First-principles data

Q: What does r²SCAN give for the point defect Bi(Hf) in monoclinic HfO2 (P21/c) (defect charge of -1) (remark: such values missed their lab check, which had only other elements; the frozen core may make Hf's shifts 10 to 20% too large)?
A: The initial-state Hf 4f binding-energy shift from the perfect crystal (one atom 3.3 Å from the defect's centre) is -0.23 eV, the initial-state Hf 4f binding-energy shift from the perfect crystal (mean over 3 atoms 3.5 Å from the defect's centre, the lower in value of 2 sorts there) is -0.24 eV, the initial-state Hf 4f binding-energy shift from the perfect crystal (mean over 2 atoms 3.5 Å from the defect's centre, the higher in value of 2 sorts there) is -0.20 eV, the initial-state Hf 4f binding-energy shift from the perfect crystal (one atom 3.6 Å from the defect's centre) is -0.22 eV and the initial-state Hf 4f binding-energy shift from the perfect crystal (one atom 3.9 Å from the defect's centre) is -0.27 eV.